{"compound": "near-interfacial V_O defect with one N atom added, a-Al2O3 on a-InGa3Zn2O8", "system": "0.7 Å from interface 1 on the amorphous Al2O3 side", "method": "HSE06 hybrid DFT", "remark": "one site in one model; the passivant doesn't stay bonded at the defect; includes a wider rearrangement of the stack; an unsure charge correction; this method missed its lab check", "transition level above valence band of amorphous InGa3Zn2O8 (+5/+4) [eV]": 1.43}
{"compound": "oxygen interstitial near the heterointerface of an amorphous HfO2 film on amorphous InGa3Zn2O8", "system": "interface 2, 0.1 Å into a-HfO2, bonds to 1 Hf + 2 O (q = +2) and to 2 Hf + 1 In (q = -2)", "method": "HISS", "remark": "one site in one model; the same calculation in HSE06 missed its lab check", "transition level above valence band of amorphous InGa3Zn2O8 (+2/+1) [eV]": 1.18, "transition level above valence band of amorphous InGa3Zn2O8 (+1/0) [eV]": 1.17}